formula  symmetry  case  functional  remark  result
monoclinic InGaZnO4 (IGZO)  P2/m, monoclinic  N(i), Ga and Zn ordered in rows, charge +1, spin 1, about Cs symmetry, nucleus: O with 1 N at 1.24 Å, 1 Ga at 2.11 Å and 1 In at 2.31 Å, 1.24 Å from the atom with the most spin  r2SCAN on HSE06 geometries  this charge is never the stable one  ¹⁷O quadrupole coupling constant -6.78 MHz; spin density integrated over the atom's Voronoi cell 0.537 electrons
quartz (silica)  P3221, trigonal  (Sn(Si) + N(O)) complex, charge 0, spin 1/2, about C1 symmetry, nucleus: O with 2 Si at 1.60 Å, 2.64 Å from the atom with the most spin  r2SCAN on HSE06 geometries  -  ¹⁷O quadrupole coupling constant -4.89 MHz; spin density integrated over the atom's Voronoi cell 0.008 electrons
monoclinic hafnium oxide  P21/c, monoclinic  H(i), charge 0, spin 1/2, about C1 symmetry, nucleus: O with 3 Hf at 2.04 to 2.14 Å and 1 H at 2.20 Å, 2.2 Å from the atom with the most spin  DD-PBE0 on HSE06 geometries  this charge is never the stable one; the sign means little, as η is near 1  ¹⁷O quadrupole coupling constant -0.64 MHz
α-alumina  -  P(Al), charge +1, spin 1/2, about C3 symmetry, nucleus: O with 3 Al at 1.81 to 1.94 Å, 2.23 Å from the atom with the most spin, mean of 3 alike  r2SCAN on HSE06 geometries  this charge is never the stable one  ¹⁷O quadrupole coupling constant 2.06 MHz; spin density integrated over the atom's Voronoi cell 0.104 electrons